Simulation summary

formula & case & functional & remark & lg(k/s⁻¹) at 200 °C & lg(k/s⁻¹) at 300 °C & lg(k/s⁻¹) at 400 °C \\
\hline
H migration toward the Al/Ru-terminated (110) face of RuAl from just beneath it & H areal density 1.3 nm⁻², initial state: most stable site 2.15–4.3 Å deep, final state: most stable subsurface site ≤ 2.15 Å deep, no tunneling & r²SCAN+rVV10 + harmonic transition-state theory on rescaled rev-vdW-DF2 geometries and vibrations & not checked against measurements; the slab may have a lower magnetic state & 11.3 & 11.7 & 11.9 \\
inward F diffusion step at the Ti$_{5}$Si$_{3}$(0001) surface terminated by Si and Ti & 2 F adatoms per cell (4.2 per nm²), the least tightly bound one going from its lowest-energy absorbed state up to 2.15 Å deep to the lowest-energy one 2.15–4.3 Å deep, the rest staying on the surface & rev-vdW-DF2 + harmonic transition-state theory & not checked against measurements; run without spin, though it may be magnetic & -4.1 & -1.2 & 0.8 \\
outward N diffusion at W(100) & nitrogen at 1.2 atoms/nm², resurfacing from the most favorable site at most 2.15 Å deep to the most favorable surface site & RPBE + harmonic transition-state theory on rescaled rev-vdW-DF2 geometries and vibrations & the same calculation in rev-vdW-DF2 missed its lab check & -7.8 & -4.2 & -1.6 \\
outward B diffusion at PtSi(011) (Si-terminated) & lattice parameters ordered b < a < c, 1.3 atoms nm⁻² B, B moving from its lowest-energy site at 0–2.37 Å depth up to its lowest-energy site on the surface & rev-vdW-DF2 + harmonic transition-state theory & not checked against measurements; a host atom moved far off its site; a lower route may have been missed; the saddle leads to a state with a displaced host atom & 6.1 & 7.4 & 8.3 \\